Calculated properties

(110) face of silicon capped with chlorine atoms, reaction GeH4(g) + Cl* → H* + GeH3Cl(g) (exchange with a surface group; the two bonds swap partners) at a surface Si atom, 1.25 nm² supercell / r2SCAN+rVV10 (remark: includes the strain of a crowded layer) / change in activation energy on including ZPE, with the adsorbed state as the initial state 0.01 eV / zero-point vibrational contribution to the energy of the activated complex, relative to the separated reactants 0.03 eV / ΔE_ZPE of adsorption, prior to reaction 0.02 eV / change in zero-point energy from the separated reactants to the separated products 0.03 eV
α-cristobalite SiO2(101) with single silanols (one OH per surface Si) at 4.9 per nm², reaction Zr-O-H* + Hf(NMe2)4 → Zr-O-Hf(NMe2)3* + HNMe2 (next cycle's ligand exchange; following O-H* + ZrCl4 → O-ZrCl3* + HCl and then O-ZrCl3* + H2O → O-ZrCl2(OH)* + HCl and then O-ZrCl2(OH)* + H2O → O-ZrCl(OH)2* + HCl and then O-ZrCl(OH)2* + H2O → O-Zr(OH)3* + HCl; the grafted Zr is bonded to one O and one OH of the surface), 1.63 nm² supercell / r2SCAN+rVV10 / change in activation energy on including ZPE, with the adsorbed state as the initial state -0.04 eV / zero-point vibrational contribution to the energy of the activated complex, relative to the separated reactants 0.02 eV / ΔE_ZPE of adsorption, prior to reaction 0.06 eV / change in zero-point energy from the separated reactants to the separated products 0.09 eV